* gas-phase formation of Ga(C2H5)Cl2 and C2H6 from Ga(C2H5)2Cl and HCl by protonolysis: ωB97X-D3(BJ) Ga-Cl distance (new bond in the first product) 2.13 Å, Ga-Cl Mayer bond order (new bond in the first product) 1.12, Hirshfeld charge on the Ga in the first product 0.51 e, H-C distance (new bond in the second product) 1.10 Å, H-C Mayer bond order (new bond in the second product) 0.98